Computed values

| Crystal | Symmetry | System | Method | Remark | Result |
|---|---|---|---|---|---|
| HfZr3Au2 | P4mm | - | LDA (VWN) | - | density of electronic states g(E) within roughly 0.2 eV on either side of the Fermi level 0.513 states/eV per atom |
| orthorhombic Ga2Zr | Cmcm, No. 63 | - | hybrid DFT (HSE06) | - | density of electronic states g(E) within roughly 0.2 eV on either side of the Fermi level 0.491 states/eV per atom |
| rhombohedral SnGe5Si2 | R3m, No. 160 | - | optB88-vdW | - | density of electronic states g(E) within roughly 0.2 eV on either side of the Fermi level 0.035 states/eV per atom |
| B3AlP3As | Amm2 | at 4.5 GPa | DFT (PBEsol) | - | density of electronic states g(E) within roughly 0.2 eV on either side of the Fermi level 0.077 states/eV per atom |
| tetragonal Ir3Nb2Mg | P4/mmm, No. 123 | - | DFT (PBEsol) | - | density of electronic states g(E) within roughly 0.2 eV on either side of the Fermi level 0.792 states/eV per atom; Hill-averaged shear modulus G_H 91.10 GPa; polycrystalline Young's modulus (Hill) 238.4 GPa; elastic constant C11 315.5 GPa; elastic constant C12 154.8 GPa; elastic constant C13 162.4 GPa |
| hexagonal InZr4C2S | P-6m2, No. 187 | - | DFT (LDA) | - | density of electronic states g(E) within roughly 0.2 eV on either side of the Fermi level 0.255 states/eV per atom |
| MoMn2Pt | P4/mmm | on the lattice of CrMn2Pt | TM | doubtful | density of electronic states g(E) within roughly 0.2 eV on either side of the Fermi level 0.806 states/eV per atom; ⟨v_F⟩ 3.008 10⁵ m/s; DOS spin polarization near E_F -51.80 %; largest local magnetic moment (spin contribution) 2.473 μ_B |
| orthorhombic Ga5ZnMg2 | Cmmm, No. 65 | - | DFT (PBEsol) | - | density of electronic states g(E) within roughly 0.2 eV on either side of the Fermi level 0.371 states/eV per atom |
| monoclinic Ga4PSb3 | Cm, No. 8 | - | DFT (PBEsol) | - | density of electronic states g(E) within roughly 0.2 eV on either side of the Fermi level 0.040 states/eV per atom |
| tetragonal CuTiZr2 | P4/mmm, No. 123 | +3% (100) biaxial strain | AM05 | - | density of electronic states g(E) within roughly 0.2 eV on either side of the Fermi level 0.863 states/eV per atom; ⟨v_F⟩ 2.664 10⁵ m/s |
| hexagonal Ni6Ge2Si | P-62m, No. 189 | +2% (0001) biaxial strain | DFT (LDA) | - | density of electronic states g(E) within roughly 0.2 eV on either side of the Fermi level 0.392 states/eV per atom |
| trigonal Ni2AlRu3 | P3m1, No. 156 | - | HISS | - | density of electronic states g(E) within roughly 0.2 eV on either side of the Fermi level 0.421 states/eV per atom |